DFT results

compound; symmetry; functional; bulk modulus [GPa]
Fe2Co5; C2/m; r2SCAN meta-GGA; 200
Mg4Hg11MnSe16; I-42m; r2SCAN+rVV10; 52
spinel CdAl2O4; -; r2SCAN meta-GGA; 196
NiGa15Si8Te8; C2; r2SCAN+rVV10; 59
NaAgGa2O4; I-4; r2SCAN meta-GGA; 96
CuZn4Sn3P16O48; P1; r2SCAN meta-GGA; 39
Mg3V4(PO4)6; P-1; r2SCAN+U; 131
YTe3; Cmcm; r2SCAN+D4; 43
TmCuGa; Imm2; r2SCAN meta-GGA; 94
MoMn3Ni12; Im-3m; r2SCAN meta-GGA; 199
ZrTe3; P21/m; r2SCAN+D4; 29
MnRhBi3; Cmmm; r2SCAN meta-GGA; 37